formula	space group	case	theory	remark	result
BaMgZn	P4/nmm	with the lattice vectors of BaMgAu	LDA	doubtful: the average over energy may be far from the value at the Fermi level itself, and can even change the other way	density of states N(E) averaged over approximately E_F ± 0.2 eV 0.718 states/eV per atom
LiCuAl2Se4	I-4	-	HSE06	-	calculated direct gap E_g,dir 3.000 eV
CaPtP	I4_1md	-	HSE06	-	calculated electronic band gap 0.00 eV
SrPt3Ga4	P4/mmm	-	LDA	-	density of states N(E) averaged over approximately E_F ± 0.2 eV 0.444 states/eV per atom
YFe2Zn	R3m	-	vdW-DF2	-	magnetic moment per atom 0.65 μB/atom
TiRu2	Cmmm	-	PBEsol	-	density of states N(E) averaged over approximately E_F ± 0.2 eV 1.163 states/eV per atom; G_VRH 74.28 GPa; Young's modulus (Voigt–Reuss–Hill average) 202.4 GPa; polarization-averaged intraband plasma energy 5.805 eV; mean ρ_0 × λ over crystal directions 6.210 10⁻¹⁶ Ω m²; isotropic Poisson ratio (VRH) 0.362
Ti4FeCd	P4/mmm	-	PBEsol	-	density of states N(E) averaged over approximately E_F ± 0.4 eV 0.827 states/eV per atom; frequency of the highest optical mode at Γ in the computed cell 340.9 cm^-1
Sr2Mg2SiGe	P4mm	-	HSE06	-	lowest q = 0 optical phonon frequency ν_opt (minus sign if imaginary) 96.00 cm^-1